oxygen adatom on osmium (0001); r2SCAN+rVV10; distance to the nearest Os atom (at the easiest hop's saddle) 1.97 Å; height above the clean surface's outermost atom (at the easiest hop's saddle) 1.46 Å; Bader charge (at the easiest hop's saddle) -0.89 e; magnitude of its Hirshfeld spin moment (at the easiest hop's saddle) 0.00 μB